Computed values

When cubic Al3GaP4 (P-43m, cubic) is calculated with PET-MAD-S 1.6+D3(BJ) (machine-learned potential), the GaP–AlP mixing energy (F-43m endmembers as reference) is 0.696 meV per atom.